When the (010) surface of CdZnO2 in Pmc21 (18.2 Å film) is calculated with PBE, the specific surface energy is 0.74 J/m2.
When the (100) face of Pd2Au3 in C2/m (12.1-Å-thick slab) is calculated with rev-vdW-DF2 (remark: doubtful: it includes the strain energy of another functional's geometry), the specific surface energy is 1.62 J/m2.
We ran MACE-MPA-0 (machine-learned potential) on the (110) face of LiAsSe2 in C2/m (16.2-Å-thick slab) and found that its specific surface energy is 0.08 J/m2.
We ran revPBE on the (001) face of PtS2 in Pnnm (5.5-Å-thick slab) and found that its specific surface energy is 0.31 J/m2.
We ran r2SCAN+D3(BJ) on the (11-20) face of CaSiGe in R3m (9.7-Å-thick slab) (remark: doubtful: it includes the strain energy of another functional's geometry) and found that its specific surface energy is 1.17 J/m2.
When the (11-20) surface of ZnLa2P2Te in P-6m2 (4.6 Å film) is calculated with PBE, the specific surface energy is 0.49 J/m2.
We ran PBE on the (010) face of PtPdMg2 in C2/m (7.5-Å-thick slab) and found that its specific surface energy is 1.07 J/m2.
We ran PET-OMat-S (machine-learned potential) on the (010) face of Ni2PAs in C2/m (5.2-Å-thick slab) and found that its specific surface energy is 1.04 J/m2.
When the (010) surface of Ca2Cu in Pnma (6.2 Å film) is calculated with PET-OMat-S (machine-learned potential), the specific surface energy is 0.60 J/m2.
When the (100) surface of TiAl3-type Pd3In in I4/mmm (4.1 Å film) is calculated with PET-OMat-S (machine-learned potential), the specific surface energy is 1.30 J/m2.
When the (100) face of Ti2SiGe3 in C2 (6.5-Å-thick slab) is calculated with PET-OMat-S (machine-learned potential), the specific surface energy is 1.41 J/m2.
We ran PET-OMat-S (machine-learned potential) on the (100) surface of SrRu2As2 in I4/mmm (8.3 Å film) and found that its specific surface energy is 1.24 J/m2.
When the (010) face of TaVO5 in P21/m (9.3-Å-thick slab) is calculated with LDA+U (remark: doubtful: it includes the strain energy of another functional's geometry), the specific surface energy is 1.03 J/m2.
When the (010) face of RhSi in P21/c (9.2-Å-thick slab) is calculated with PW91 (remark: doubtful: it includes the strain energy of another functional's geometry), the specific surface energy is 1.67 J/m2.
When the (10-10) face of Zn3Si2GeN6 in P31m (4.7-Å-thick slab) is calculated with r2SCAN+D3(BJ) (remark: doubtful: it includes the strain energy of another functional's geometry), the specific surface energy is 1.78 J/m2.
We ran PET-OMat-S (machine-learned potential) on the (11-20) surface of MnSiSb2 in P3m1 (8.1 Å film) and found that its specific surface energy is 0.18 J/m2.
We ran PBE on the (11-20) surface of WAlN2 in P3m1 (4.5 Å film) and found that its specific surface energy is 1.50 J/m2.
When the (110) face of LiAgCl2 in P4/mmm (8.0-Å-thick slab) is calculated with RPBE (remark: doubtful: it includes the strain energy of another functional's geometry), the specific surface energy is -0.08 J/m2.
We ran PBE on the (010) face of CdZn2Se3 in Imm2 (18.7-Å-thick slab) and found that its specific surface energy is 0.30 J/m2.
We ran PBE on the (11-20) face of Pd2AgSn2 in P3m1 (6.7-Å-thick slab) (remark: doubtful: it includes the strain energy of another functional's geometry) and found that its specific surface energy is 0.80 J/m2.
We ran PET-OMAD-S (machine-learned potential) on the (100) face of Zr3RhCu2 in Cmmm (4.5-Å-thick slab) and found that its specific surface energy is 1.40 J/m2.
We ran PBE+D3(BJ) on the (100) face of In2Te5 in I4/m (8.0-Å-thick slab) (remark: doubtful: it includes the strain energy of another functional's geometry) and found that its specific surface energy is 0.43 J/m2.
Measurements on Y2O3 (cubic, Ia-3) find a mean surface energy of 1.66 J/m² (surface enthalpy). We ran r2SCAN+D3(BJ)-ATM on the (11-20) face of hexagonal Y2O3 in P-3m1 (9.2-Å-thick slab) and found that its specific surface energy is 1.78 J/m2.
We ran PBE on the (010) face of Si4C3Ge in Cm (4.8-Å-thick slab) and found that its specific surface energy is 1.29 J/m2.